{"formula": "hexagonal zirconium (0001)/tetragonal tantalum dioxide (100)", "xc": "r²SCAN+rVV10", "W_sep [J/m2]": 2.75, "shortest nearest-neighbor distance across the interface [angstrom]": 1.99, "contact potential difference Φ(film) − Φ(substrate) [eV]": 0.01}